DFT results

1. Mn2Ta (#194): OFR2 spin moment of Ta 0.05 μB, spin moment of Mn 1.19 μB
2. TaCl3 (#12): HSE06 spin moment of Ta 0.00 μB
3. C14 Laves phase Fe2Ta: MS2 spin moment of Ta 0.25 μB, spin moment of Fe 1.68 μB